Simulation summary

Li2CdGeSe3Te (Cm) / SOGGA / electron effective mass 0.15 m_e